Simulation summary

At the r2SCAN level, an added Ga atom in a-Ru37Ta37N26 (starting positions at the largest voids, after relaxation, mean over sites) (remark: not checked against measurements; a learned potential made the glass) shows a solution energy (against bulk Ga) of 0.78 eV.